Crystal & Symmetry & System & Theory & Near-Fermi-level density of states (DOS, window half-width ≈ 0.2 eV) [states/eV per atom] \\
\hline
ScAuTe$_{2}$ & R$\bar{3}$m, No. 166 & using the ScInTe$_{2}$ cell parameters & HSE06 & 0.053 \\
Ca2CuO3 & Immm & - & vdW-DF2 & 0.120 \\
Zr$_{2}$OsSi$_{2}$ & C2/m, No. 12 & using the Zr$_{2}$FeSi$_{2}$ cell parameters & vdW-DF3-opt1 & 0.455 \\
V$_{6}$Zn$_{2}$N & P4/mmm, No. 123 & - & r²SCAN & 0.803 \\